{"compound": "CoMnSc", "space_group": "Imma, No. 74", "method": "r2SCAN", "maximum local moment m_max [μB]": 3.16, "magnetisation μ0M [T]": 0.94, "abs(P(EF)) [%]": 26, "energy advantage of parallel spin alignment over the best alternative arrangement [meV per magnetic atom]": 42}
{"compound": "Ni4B3N3", "space_group": "P3m1, No. 156", "method": "r2SCAN", "maximum local moment m_max [μB]": 0.98, "magnetisation μ0M [T]": 0.43, "abs(P(EF)) [%]": 71, "energy advantage of parallel spin alignment over the best alternative arrangement [meV per magnetic atom]": 0.0}
{"compound": "PtGdGe", "space_group": "P-6m2, No. 187", "method": "r2SCAN", "remark": "the magnetic order is undecided", "maximum local moment m_max [μB]": 7.07, "magnetisation μ0M [T]": 1.38, "abs(P(EF)) [%]": 23, "energy advantage of parallel spin alignment over the best alternative arrangement [meV per magnetic atom]": 0.0}
{"compound": "MnCl2", "space_group": "Pnnm, No. 58", "method": "r2SCAN+U", "maximum local moment m_max [μB]": 4.49, "magnetisation μ0M [T]": 0.00, "energy advantage of parallel spin alignment over the best alternative arrangement [meV per magnetic atom]": -29}